Computed values

r²SCAN with spin–orbit coupling predicts that hexagonal Nb2Mn3Ni (P63/mmc) has a Ni orbital moment for magnetization along the c axis of 0.045 Bohr magnetons and a Ni orbital moment for magnetization along the a axis of 0.042 Bohr magnetons.
r²SCAN shifted to the HSE06 gap predicts that triclinic BaSrCeZrO6 (P-1) has a photon energy at which the direct absorption coefficient reaches 1 μm⁻¹ of 4.56 eV, a calculated excess of the optical onset over the energy gap of 0.29 eV, a photon energy at which the direct absorption coefficient reaches 10 μm⁻¹ of 4.64 eV, a 589 nm absorption coefficient due to k-conserving transitions of 0.00 per μm and a η_max of an ideal 0.5 μm thick solar cell (direct transitions only) of 0.0 %.
HSE gives triclinic C11H19ClNNbOSi (P-1) a calculated minimum direct band gap of 4.14 eV and a calculated energy gap including spin-orbit interaction of 4.14 eV.
r²SCAN predicts that rhombohedral MgAl3Ge3 (R-3) has a 3p-projected electron count per Al site in the occupied bands of 1.9, an occupied Al 3p band centre relative to EF of -4.40 eV, a 4s-projected electron count per Ge site in the occupied bands of 1.4, an occupied Ge 4s band centre relative to EF of -8.07 eV, a 4p-projected electron count per Ge site in the occupied bands of 3.2 and an occupied Ge 4p band centre relative to EF of -2.52 eV.
r²SCAN gives cubic Ca3Ir3Si8 (F-43m) an avg. Bader vol. (Ca) of 13.3 Å^3, an avg. Bader vol. (Ir) of 23.5 Å^3 and an avg. Bader vol. (Si) of 16.7 Å^3.
HSE predicts that SnAs2Se4 (R-3m) has a calculated minimum direct band gap of 0.70 eV, a calculated energy gap including spin-orbit interaction of 0.52 eV and a calculated minimum direct band gap with spin-orbit coupling of 0.66 eV.
r²SCAN+rVV10 predicts that cubic Ba3SbO (Pm-3m) has a plasma energy of 3.47 eV, a root-mean-square Fermi velocity of 5.22 ×10⁵ m/s and a ρ0λ product of 22.0 ×10⁻¹⁶ Ω m².
r²SCAN+rVV10 predicts that triclinic C26H24MnN6O2S2 (P-1) has a dNN(H–C) of 1.08 angstrom, a dNN(N–C) of 1.18 angstrom, a dNN(C–O) of 1.22 angstrom, a first-neighbor distance r(C–C) of 1.37 angstrom, a dNN(C–S) of 1.62 angstrom and a dNN(N–Mn) of 2.14 angstrom.